First-principles data

| compound | space group | case | method | surface energy [J/m2] |
|---|---|---|---|---|
| (001)-oriented Ca$_3$Ge$_2$O$_7$ surface | Cmc2$_1$ | - | DFT-r2SCAN | 1.19 |
| (101)-oriented BaSi$_6$N$_8$ surface | Imm2 | - | DFT-r2SCAN | 2.16 |
| (001)-oriented Zr$_6$C$_2$N surface | C2/m | - | DFT-r2SCAN | 1.66 |
| (10$\bar{1}$1)-oriented chromium dinitride surface | P6$_3$/mmc | no spin | DFT-r2SCAN | 2.73 |